When the Hf(CH3O)3(HCHO) + OH abstraction channel of the gas-phase O + Hf(CH3O)4 reaction is calculated with r²SCAN-D4//ωB97X-D3(BJ) (remark: the same calculation in ωB97M-V missed its lab check on activation energies; the saddle lies below the separated products), the ΔH‡(298 K) relative to separated reactants on the triplet surface is -63.0 kJ/mol.
We ran HSE06 on r²SCAN+rVV10 geometries on the antipolar o-phase (Pbca) of ZrO2 in which C replaces 1.56% of the host anions and charge-balancing vacancies take up 1.56% of the O sublattice (fully relaxed Zr32CO62 supercell) (remark: not checked against measurements) and found that its computed band gap Eg (counting any defect levels) is 3.31 eV.
When a Zn atom (with a share of the trapped electrons; neighbours O at 2.00, 2.05 and 2.08 Å; nearest metal Ga at 2.42 Å; 2.46 Å from the defect) at interstitial H (charge -1; as a hydroxyl; nearest metals Zn at 2.5 Å, In at 2.6 Å, In at 2.7 Å, In at 2.7 Å and In at 2.7 Å) in amorphous InGaZnO4 quenched at 3 K/ps is calculated with r²SCAN ΔSCF (remark: not checked against measurements; a learned potential made the glass; metals trap two of the electrons, and in HSE06 such forms are almost never as stable as charge +1; includes a lasting rearrangement of the glass; without the cell's charged background, about 0.2 eV higher per unit of positive charge), the Zn 2p chemical shift in binding energy, referenced to the average of all Zn sites in the defect-free film is -0.20 eV.
When a Zr–Zr defect pair (Zr_{Al}–Zr_{Al}) in aluminum nitride AlN (charge -1, spin 1/2, about Cs symmetry, nucleus: Zr with 5 N at 2.10 to 2.79 Å, part of the defect, 2.79 Å from the atom with the most spin) is calculated with PBEsol on HSE06 geometries, the Voronoi atomic spin population ρ is 0.192 electrons.
When the gas-phase dissociative electron attachment e⁻ + Mn(OH)(hfac) → Mn(OH)⁻ + hfac (hfac: hexafluoroacetylacetonato) is calculated with PBE0-D3(BJ)//ωB97X-D3(BJ) (remark: not checked against measurements), the thermochemical threshold at 0 K is 3.79 eV.
We ran HSE06 on r²SCAN geometries on an O atom (bonded to 1 In and 2 Ga; to 2 In and 2 Ga without the defect; 2.25 Å from the defect) at an O vacancy (charge +2; the missing O was bonded to 4 Ga; nearest metals Ga at 2.2 Å, Ga at 2.3 Å, Ga at 3.1 Å, Ga at 3.1 Å and Ga at 3.1 Å) in amorphous In-Ga oxide (In:Ga = 1:5) (remark: such values missed their lab check; a learned potential made the glass; includes a lasting rearrangement of the glass) and found that its ¹⁷O NMR quadrupolar coupling parameter C_Q is 5.70 MHz.
We ran optB86b-vdW on r²SCAN geometries on Ru_{i} diffusion in tantalum nitride Ta5N6 in No. 193 (remark: not checked against measurements; a lower path may be missing; may be a little too low, as the path may rely on the cell's periodic images) and found that its migration barrier within the (001) plane is 3.30 eV, its upper bound on the migration barrier for three-dimensional diffusion is 4.91 eV and its highest saddle-point energy along the Ru diffusion path relative to bulk Ru is 7.37 eV.
When Ge in an interstitial position in nickel silicide Ni3Si in No. 221 is calculated with DFT (r2SCAN) (remark: not checked against measurements; it pushes an atom of Si off its site), the E_sol(Ge) vs. bulk Ge is 3.92 eV.
When a S–S defect pair (S_{O}–S_{O}) in monoclinic HfO2 (q = -1, S = 1/2, 3-fold and 3-fold coordinated O sites with mean Hf–O distances of 2.08 and 2.08 Å, approximate C1 symmetry) is calculated with r²SCAN on HSE06 geometries, the net spin magnetization summed over all Hf sites is 0.64 electrons, the net spin magnetization summed over all O sites is 0.34 electrons and the net spin magnetization summed over all S sites is 0.02 electrons.
We ran DFT (r2SCAN) on an O atom (bonded to 3 In and 1 Zn; 3.31 Å from the defect) at an O vacancy with one H 2.3 Å away (charge -1; as H on metal; the missing O was bonded to 3 In and 1 Ga; the metals nearest to the vacant site are Ga at 1.8 Å, In at 2.1 Å, In at 2.3 Å, In at 2.7 Å and Zn at 3.0 Å) in a-InGaZnO (In:Ga:Zn = 3:1:2) (remark: such values missed their lab check; a learned potential made the glass; the structure isn't a minimum in HSE06; it may ionize in a larger cell; metals trap two of the electrons, and in HSE06 such forms are almost never as stable as charge +1) and found that its ¹⁷O NMR quadrupolar coupling parameter C_Q is 2.78 MHz and its quadrupolar asymmetry is 0.60.
When Ru replacing Zr in baddeleyite (ZrO2) (charge +1, spin 3/2, about C1 symmetry, nucleus: Zr with 7 O at 2.04 to 2.25 Å, 3.2 Å from the atom with the most spin) is calculated with DD-PBE0 on HSE06 geometries, the Voronoi atomic spin population ρ is 0.002 electrons.
We ran DD-PBE0 on HSE06 geometries on a Cu–Si defect pair (Cu_{Zn}–Si_{Zn}) in zinc oxide ZnO (charge +2, spin 1/2, about C1 symmetry, nucleus: O with 1 Cu at 1.89 Å and 3 Zn at 1.95 to 2.03 Å, 1.89 Å from the atom with the most spin) and found that its ¹⁷O hyperfine coupling (Axx + Ayy + Azz)/3 is -13.4 MHz, its electron–nuclear dipolar coupling constant T for ¹⁷O (A∥ = A_iso + 2T) is -11.3 MHz, its oxygen-17 quadrupole coupling constant (QCC) is -0.92 MHz and its Voronoi atomic spin population ρ is 0.061 electrons.
We ran PBEsol on HSE06 geometries on substitutional Na in diamond (C) (net charge 0, spin state S = 3/2, defect symmetry ~Td) (remark: such values missed their lab check; not corrected for spin contamination; values under 150 MHz may be the supercell's) and found that its DSS is 0.00 MHz and its magnitude of the transverse zero-field splitting from dipolar spin-spin coupling alone is 0.00 MHz.
We ran B2GP-PLYP-D3(BJ)//ωB97X-D3(BJ) on the gas-phase dissociation CrO2Et2 → CrO2Et + C2H5 (remark: not checked against measurements; the double hybrid and the other functionals disagree; spin-contaminated) and found that its bond dissociation energy D_0 is 3.03 eV.
We ran r²SCAN on r²SCAN+rVV10 geometries on the adsorbed product of the step SiH2Cl2 → SiH2Cl* + Cl* on bare Cu(100) (coverage 0.99 per nm²) (remark: the product may have lower forms) and found that its work function after adsorption is 4.89 eV.
We ran LAK + Landauer transport on Ag substituting for Al at the Σ5 (310)[001] symmetric tilt grain boundary in θ-CuAl2 (segregant areal density 2.2 nm^-2) (remark: the same calculation in r2SCAN missed its lab check on pure metals' clean boundaries; may include another fault beside the boundary; may not be converged) and found that its added area-specific resistance vs. the undoped boundary is 0.124 fΩ m², its specific resistance is 0.648 fΩ m², its mean probability of electron backscattering at the interface is 37.1 % and its Landauer G/A is 0.5721 ×10¹⁵ S/m².
We ran PBEsol ΔSCF on r²SCAN+rVV10 geometries on a C atom (bonded to 3 H and Al; C-Al 1.98 Å; one of 2 alike) of intact adsorbed Al2Me6 on hydroxylated (0001) surface of α-Al2O3 with a bridging OH density of 15.3 nm⁻² (adsorbed at an areal density of 0.73/nm²) (remark: its lab check passed, but had no case like this; partly dissociated, with a bond stretched by over 18%) and found that its EB(C 1s) (adsorbate-free surface E_vac = 0, calibrated to one experimental line) is 287.75 eV.
When the reaction Si2H6(g) → Si2H5* + H* (dissociative adsorption; Si2H5 goes to the P atom and H to the Ge atom) at the two atoms of one dimer (bare Ge and bare P) on bare Ge(001)-2×1 surface (2.56 nm² surface cell) is calculated with transition-state theory on r²SCAN+rVV10 (remark: this method missed its lab check on barriers), the log10 of the rate in s⁻¹ per unoccupied site for gas-phase reactant at 1 Torr crossing the barrier at 300 °C is 1.7, the log10 of the rate in s⁻¹ per unoccupied site for gas-phase reactant at 1 Torr crossing the barrier at 400 °C is 1.7, the log10 of the rate in s⁻¹ per unoccupied site for gas-phase reactant at 1 Torr crossing the barrier at 500 °C is 1.6, the log10[k(300 °C)/s⁻¹], starting from the adsorbed state is 8.4, the log10[k(400 °C)/s⁻¹], starting from the adsorbed state is 8.9 and the log10[k(500 °C)/s⁻¹], starting from the adsorbed state is 9.3.
When a surface N atom (bonded to 3 Si; 2.0 Å below the adsorbate-free surface's top heavy atom; one of 2 alike) beside intact adsorbed acetic acid on bare β-Si3N4 (10-10) surface (adsorbed at an areal density of 0.76/nm²) is calculated with HSE06 ΔSCF on r²SCAN+rVV10 geometries (remark: its lab check passed, but had no case like this; at best metastable, as a reacted form is lower; a bond of the surface opens), the EB(N 1s) (adsorbate-free surface E_vac = 0, calibrated to one experimental line) is 403.25 eV and the ΔBE(N 1s) vs. the substrate peak is -0.34 eV.
When the ligand transfer F* + PCl3 → Cl* + PFCl2, which hands Cl to a top Si atom (originally bonded to 3 O and 1 F) on (101) surface of α-cristobalite SiO2 with 4.9 F/nm² (1.63 nm² surface cell) is calculated with r²SCAN+rVV10, the Bader charge of the reacting Si at the TS is 3.33 e, the Bader charge of the reacting F at the TS is -0.82 e, the Bader charge of the reacting P at the TS is 1.67 e and the Bader charge of the reacting Cl at the TS is -0.63 e.
We ran hybrid DFT (HSE06) on a vacancy of Zn next to a vacancy of Zn in ZnTe in F-43m (in its lowest form at each charge) (remark: the pair may not be bound; not checked against measurements) and found that its formation enthalpy change ΔHf of the defect (q = -4, EF = E_VBM) at -1.5% hydrostatic volumetric strain is -134 meV, its formation enthalpy change ΔHf of the defect (q = -4, EF = E_VBM) at +1.5% hydrostatic volumetric strain is 103 meV, its formation energy shift for q = -4 at EF = EV under -2% in-plane biaxial strain on (001), energetically preferred orientation is -448 meV, its formation energy shift for q = -4 at EF = EV under +2% in-plane biaxial strain on (001), energetically preferred orientation is -303 meV, its change in defect formation energy at -1% strain under uniaxial stress along [110] for charge state -4, most favorable orientation, Fermi level at the VBM is -243 meV and its change in defect formation energy at +1% strain under uniaxial stress along [110] for charge state -4, most favorable orientation, Fermi level at the VBM is -70 meV.
We ran DFT (PBEsol) on Sn on the Ru site at the Σ3 (112)[1-10] symmetric tilt grain boundary of CsCl-type RuAl (segregant areal density 1.15 nm^-2) (remark: not checked against measurements) and found that its segregation energy from the same sort of site in bulk RuAl (negative if bound) at the most stable site is -0.57 eV.
When the gas-phase oxygen transfer Ir(hfac)(CO) + N2O → IrO(hfac)(CO) + N2 (hfac: hexafluoroacetylacetonate) is calculated with transition-state theory with Eckart tunneling on ωB97M-V//ωB97X-D3(BJ) (remark: this method missed its lab check on rates; needs a change of spin, so may be far slower; overstated, as the saddle lies below the reactants; strong spin-orbit coupling is left out; a far lower saddle may exist), the log₁₀ k∞ at 100 °C (singlet PES, k∞ in cm³ molec⁻¹ s⁻¹) is -13.1, the log₁₀ k∞ at 200 °C (singlet PES, k∞ in cm³ molec⁻¹ s⁻¹) is -13.1, the log₁₀ k∞ at 300 °C (singlet PES, k∞ in cm³ molec⁻¹ s⁻¹) is -13.1 and the log₁₀ k∞ at 400 °C (singlet PES, k∞ in cm³ molec⁻¹ s⁻¹) is -13.1.
When the SiH3–Cl bond-breaking step SiH3Cl* → SiH3* + Cl* on Si-terminated Mo3Si(110) with 3.7 N(CH3)2 nm⁻² preadsorbed (surface cell area 1.35 nm²) is calculated with RPBE//rev-vdW-DF2 (remark: not checked against measurements; an adsorbed state may be short-lived; the layer rearranges into a higher form than its reference, and a lower one may exist; the search may have missed a lower arrangement of the layer), the reaction energy for separately adsorbed reactants and products is 0.95 eV.
When H interstitial in amorphous In-Ta-O (In:Ta = 5:1) (total charge -1, r(H–In)₁ = 1.75 Å, r(H–In)₂ = 2.21 Å, r(H···O) = 2.23 Å to the nearest O) is calculated with DFT (r2SCAN) (remark: a learned potential made the glass; this method's wavenumbers just missed their lab check), the wavenumber of the stiffest harmonic H mode is 1734 cm^-1 and the net charge on H by Bader partitioning is -0.37 e.
When an O vacancy near the interface of monoclinic-phase HfO2(001) on an amorphous SiO2 layer (2.2 Å into the amorphous SiO2 from interface 1, total charge 0, reaction: among the atoms of Si-Si + HCl, a step that breaks Si-Si and Cl-H and forms Hf-Cl, Hf-O, Si-Cl, Si-O and Si-H) is calculated with RPBE (remark: one path at one site in one model; not checked against measurements), the energy change from the isolated neutral site and gaseous HCl to the initial state is 0.38 eV and the EFS relative to neutral site + HCl(g) is -0.79 eV.
When the reaction PH3* → PH2* + H* on Mo5Si3(110) is calculated with non-spin-polarized r²SCAN+rVV10//rev-vdW-DF2 in VASP (remark: the same calculation in rev-vdW-DF2 missed its lab check; these minima needn't be the lowest), the ETS − E_min, with min the local minimum just before the transition state is 0.037 eV and the reverse activation barrier from the local minimum immediately after the transition state is 0.231 eV.
We ran DFT (r2SCAN) on Ru substituting for Al at the Σ5 (210)[001] symmetric tilt grain boundary in CsCl-type NiAl (substituting for Al 2.1 Å from the boundary plane, one solute atom per 0.73 nm²) (remark: not checked against measurements) and found that its segregation energy E_seg (zero: solute substituting in bulk NiAl, negative: bound) is 0.07 eV.
When aqueous Si-Si bond oxidation with H2O2 as the oxidant in the Si(SiH3)(SnH3)(OH)-SiH3 cluster used to model SiGeSn (microsolvated by 3 additional H2O, c(etchant) = 1 mol/L, oxidation in multiple steps) is calculated with ωB97M-V/C-PCM//B3LYP-D4 (remark: this method missed its lab check), the Gibbs free energy barrier at 25 °C (largest rise from the reactants or any preceding minimum) is 114.2 kJ/mol and the lg(k/s⁻¹) per bond from Eyring theory at 25 °C and c(etchant) = 1 mol/L is -7.2.
We ran r²SCAN+rVV10 on the reaction N-H* + SiH2(NEt2)2 → N-SiH2(NEt2)* + HNEt2 (first ligand exchange) on TiN(111) with a full monolayer of NH in the next-layer N positions (0.93 nm² surface cell) (remark: crowded by its periodic images) and found that its net Bader charge of the reacting H atom at the saddle point is 0.49 e and its net Bader charge of the reacting Si atom at the saddle point is 3.03 e.
We ran r²SCAN ΔSCF on a Bi–Bi defect pair (Bi_{Si}–Bi_{Si}) in Si (charge 0, atom: Si with 3 Si at 2.32 to 2.36 Å and 1 Bi at 2.60 Å, 2.6 Å from the defect) (remark: such values missed their lab check; one k-point can split like atoms by about 0.3 eV; the frozen core may make Si's shifts 10 to 20% too large) and found that its Si 2p XPS chemical shift relative to the defect-free host is -0.10 eV, its initial-state Si 2p binding-energy shift with respect to the pristine crystal is 0.16 eV and its final-state term of the Si 2p CLS (referenced to the defect-free bulk) is -0.26 eV.
We ran harmonic transition-state theory on rev-vdW-DF2 on the reaction MoCl5* → MoCl4* + Cl* on Mo(321) precovered with 5.4 Si per nm² (1.11 nm² cell) (remark: this method missed its lab check on clean surfaces' barriers; an adsorbed state may be short-lived; it may split as it lands; may be too fast, as any rise to the separated fragments isn't counted) and found that its base-10 logarithm of the forward reaction rate constant in s⁻¹ at 200 °C is 12.2, its base-10 logarithm of the forward reaction rate constant in s⁻¹ at 300 °C is 12.2 and its base-10 logarithm of the forward reaction rate constant in s⁻¹ at 400 °C is 12.3.